{"formula": "bilayer of α-In2Se3-type Al2Se3 (fourfold side up) on α-In2Se3-type Al2Se3 (fourfold side down) in AbBcA AbCcA stacking", "case": "sites lettered from the bottom, anions in capitals", "xc": "HSE06-D3(BJ) on r²SCAN+rVV10 geometries", "remark": "not checked against measurements; sensitive to the layer spacing, which this method didn't relax", "E_rel (reference: AbBcA BcAaB stacking) [meV per unit cell]": 112.57}